Simulation summary

1. oxygen vacancy with incorporated fluorine near the interface between amorphous ZrO₂ and the amorphous Al₂O₃ beneath it, distance from interface 1 into the amorphous Al₂O₃: 0.1 Å: HISS (remark: one site in one model; one charge is only metastable; the glass itself may hold the carrier; the same calculation in HSE06 missed its lab check) thermodynamic transition level ε(0/-1) relative to the valence band maximum of amorphous ZrO₂ 5.89 eV
2. ferroelectric Pca2_1 ZrO₂(001) film sandwiched between W(110) electrodes under short-circuit conditions, 8 cation planes thick, bcc W strained to fit the film, abrupt single-domain model, polarization counted from cubic fluorite, with 1 O added for each outermost cation at its top interface, polarized away from the top interface: RPBE on r2SCAN+rVV10 geometries (remark: not checked against measurements) out-of-plane electric field in the film (negative when opposite to the polarization) 0.4 MV/cm
3. cassiterite (tin(IV) oxide), nitrogen–antimony complex (N_O–Sb_Sn), charge +1, spin 1/2, about Cs symmetry, nucleus: Sn with 6 O at 2.05 to 2.09 Å, 4.71 Å from the atom with the most spin: HSE06 N↑ − N↓ in the atom's Voronoi cell -0.001 electrons
4. wurtzite gallium mononitride (No. 186), aluminum–phosphorus complex (Al_Ga–P_N), N↑ − N↓ equivalent to 1 μB at q = +1 and 0 μB at q = 0: HISS (remark: the pair isn't bound at some charges; from an extrapolated curve; such barriers missed their lab check, and real ones can be far lower) classical thermal barrier for hole capture from the 1D configuration-coordinate model, starting charge state 0 0.00 eV, Marcus barrier for hole capture in charge state 0 0.01 eV
5. thermal ALD MoSi₂ from MoF₅ + Si₂Cl₆ + H₂ (in that order) on Mo/Si-terminated tetragonal MoSi₂(110), doses: 10 Pa for 2 s then 100 Pa for 10 s then 100 Pa for 10 s, with 5 s purges: a mean-field microkinetic model on r2SCAN+rVV10//rev-vdW-DF2 (worse than guessing on published processes) (remark: this model missed its lab check; growth from the precursor alone may be false; some by-products' volatility is assumed; self-limited growth; the amount may depend on the film's assumed reach; the outcome rests on a by-product's vapour pressure, which is very unsure) net per-cycle Mo growth at 300 °C 5.0 atoms/nm², net per-cycle Si growth at 300 °C 9.9 atoms/nm²
6. amorphous SiO₂ with 4.1 OH/nm², band of the C-C stretch of CH3 bonded to C (mixed with the N-C stretch of CH3 bonded to N; the higher in wavenumber of 2 such; 2 modes per cell) at the reacting site before the step O-H* + (O)2Hf(NEtMe)2* → (O)3Hf(NEtMe)* + HNEtMe (earlier: Hf(NEtMe)4 binds at O-H and loses NEtMe as HNEtMe, then the grafted group loses NEtMe as HNEtMe to another O-H), in-plane cell area of 1.5 nm²: r2SCAN+rVV10 (remark: one small patch, and a learned potential made the glass) mean length of the bonds involved in the stretch 1.520 Å, interatomic force constant along the bond axis, from the Cartesian Hessian 18.7 eV/Å², band composition (share of the assigned motion) 42 %
7. otherwise clean GaP(110), reaction Ga(CH3)2* → GaCH3* + CH3* (decomposition of an adsorbed fragment; the group's CH3 moves to a surface Ga atom that is bonded to its site, and its Ga atom bonds to a surface Ga atom that is bonded to its site) at two bonded surface atoms (Ga-CH3 and P-Ga(CH3)2), in-plane supercell area of 1.25 nm²: HSE06-D3(BJ)//r2SCAN+rVV10 (remark: r2SCAN+rVV10 missed its lab check on barriers) energy barrier 0.57 eV, barrier ΔE‡ to the back reaction 0.41 eV
8. the aqueous oxidation of the Al-As bond of Al(OH)2(H2O)-AsH2 (a cluster model of AlAs) by Br2, 3 further explicit waters, etchant at 1 mol/L, multistep oxidation: PBE0-D3(BJ)/SMD//B3LYP-D4 (remark: this method missed its lab check; no saddle was found, so a constrained structure stands in for it; in ωB97M-V/SMD it lies below a neighboring minimum, so is no barrier from that side; includes the metal's uptake of water; the metal may hold too few waters) ΔG(TS1) relative to the separated reactants, As-Br bond forming and Br-Br bond breaking, 25 °C -3.2 kJ/mol, Gibbs free energy change ΔG on going from the separated reactants to the second TS (As–O bond formation) at 25 °C -204.3 kJ/mol
9. reaction Al(C2H5)(EtCp)* → Al(EtCp)* + C2H5* on Al/Ru-terminated RuAl(110): harmonic transition-state theory on r2SCAN+rVV10//rev-vdW-DF2 (remark: the same calculation in rev-vdW-DF2 missed its lab check on barriers; an adsorbate's ring lies on the surface, and has nearly left its metal; the slab's lower magnetic state isn't used) log10 kf(200 °C) in s⁻¹ 6.3, log10 kf(300 °C) in s⁻¹ 7.2, log10 kf(400 °C) in s⁻¹ 7.9
10. AlClF₂ on Al-terminated NiAl(100): r2SCAN+rVV10//rev-vdW-DF2 (remark: the same calculation in rev-vdW-DF2 missed its lab check on binding energies) free energy of adsorption with harmonic vibrational contributions at 200 °C and 10 Pa -1.78 eV, free energy of adsorption with harmonic vibrational contributions at 300 °C and 10 Pa -1.52 eV, free energy of adsorption with harmonic vibrational contributions at 400 °C and 10 Pa -1.26 eV
11. In-Ga-Zn oxide (amorphous, 1:2:1 metal atomic ratio), Ga atom (bonded to 4 O; 2.09 Å from the defect) at an O vacancy with one H 3.9 Å away (charge -1; as H on metal; the missing O was bonded to 2 Ga and 1 Zn; the metals nearest to the vacant site are Ga at 1.3 Å, Ga at 2.1 Å, In at 2.1 Å, Ga at 3.3 Å and Ga at 3.4 Å): LAK on r2SCAN geometries (remark: such values missed their lab check; a learned potential made the glass; metals trap two of the electrons, and in HSE06 such forms are almost never as stable as charge +1) C_Q(⁷¹Ga) -11.9 MHz
12. H₃O⁺-assisted cleavage of the Mo–O bond by HF in water for the MoO₂(OH)-OMoO₂OH cluster model of MoO₃, 3 extra explicit H2O, [preassociated etchant] = 1 M, via initial coordination of the entering group to the metal: ωB97M-V/SMD//B3LYP-D4 (remark: this method missed its lab check; rough, as its top isn't a saddle; the metal has fewer neighbors than in many solids, so may react far more easily than its film; the metal may hold too few waters; ωB97M-V's barriers on metals are below measured ones; forms with a further bridge, which can be much lower, were left out) Gibbs free energy of activation ΔG‡ at 25 °C for the greatest climb from the reactants or any previously reached minimum 33.5 kJ/mol, log10 k (Eyring, per bond, k in s⁻¹, 25 °C, 1 M preassociated etchant) 6.9
13. adsorbed H atom on Si-terminated tetragonal WSi₂(112) in the presence of preadsorbed I (6.4 atoms nm⁻²), in-plane cell area 1.24 nm²: rev-vdW-DF2 (remark: the surface itself rearranges) Bader charge on the adsorbate (net) -0.28 e, work-function difference between the surface with and without the adsorbate -0.01 eV, ω_max of the adsorbate (harmonic) 1783 cm⁻¹
14. polar o-Hf₀.₅Zr₀.₅O₂ co-doped with cation-site Gd (12.5%) and anion-site F (6.25%), no applied stress, one quasirandom Hf₁₄Zr₁₄Gd₄O₆₀F₄ supercell, single-domain homogeneous reversal, Pbcm-mediated, O crossing from one side of the cation planes to the other: r2SCAN (remark: not checked against measurements) energy barrier for polarization reversal 145.9 meV per formula unit, ΔE between final and initial polarization states, E_final − E_initial, with dopants kept on their original sites 1.5 meV per formula unit, spontaneous polarization Ps (half the switched charge along c) 65.1 μC/cm²
15. orthorhombic Hf0.5Zr0.5O2(100) on amorphous SiO2, Si atom (bonded to 4 O at 1.60 to 1.65 Å; 3.0 Å from the defect's centre; 1.0 Å into the amorphous SiO2 from the interface) at an O vacancy with 2 La in place of Hf and Zr beside it (charge 0; 0.8 Å into the orthorhombic Hf0.5Zr0.5O2 from the interface) in a stack: PBEsol ΔSCF on HSE06 geometries (remark: atoms' shifts narrowly missed their lab check; one small model of the interface; the alloy is an ordered stand-in; includes a wider rearrangement of the stack; atoms move off their sites; the frozen core made Si's shifts 12% too large in test molecules) Si 2p core-level shift (CLS) referenced to the same atom in the defect-free cell 0.54 eV, Si 2p binding-energy shift excluding final-state screening, vs. the same atom with no defect 0.46 eV, final-state relaxation contribution to the Si 2p BE shift vs. the same atom with no defect 0.08 eV
16. bare Ge(100), with buckled dimers (p(2×2)), As atom (bonded to 3 H, and to Ge of the surface) of intact adsorbed AsH3, coverage 0.78 per nm²: HSE06 ΔSCF on r2SCAN+rVV10 geometries (remark: its lab check passed, but had no case like this; its calibration, in a metal, may not carry over; at best metastable, as a reacted form is lower) As 3d5/2 core ionization energy (relative to the vacuum level of the surface with no adsorbate, calibrated using one experimental peak) 48.27 eV